DFT results

Crystal; Symmetry; System; Functional; Remark; C_Q(⁴⁵Sc) [MHz]; Asymmetry parameter η
hafnium zirconate; No. 7; Sc–Sr complex (Sc_Hf–Sr_Hf), polar orthorhombic phase, Hf and Zr in alternate (001) planes, charge 0, spin 1/2, about C1 symmetry, nucleus: Sc with 7 O at 2.02 to 2.27 Å, part of the defect, 3.75 Å from the atom with the most spin; HSE06 hybrid DFT; "not checked against measurements; a lower, rearranged state exists"; 20.3; 0.38